Calculations on a P dopant on an O site (2-fold site) in strontium vanadium oxide (SrV3O7) (No. 59) (1 in 28) with DFT-r2SCAN yield a substitution energy E_sub of 5.35 eV.

With PET-MAD-S 1.6 (machine-learned potential), we obtain for the Hf-Zr-Rh compound Hf2Zr3Rh3 (No. 71) a ΔHf of -0.63 eV per atom.

Calculations on a (11-20) slab of Mg2Zn3SSe4 (No. 160) (6.0 Å film) with EV93 yield a computed bandgap energy of 2.60 eV.

With r²SCAN+D3(BJ), we obtain for an isolated sheet of NaTaOCl4 (No. 12) (1 layer) a directional harmonic mean hole mass ⟨1/mh*⟩⁻¹ of 2.180 m_0.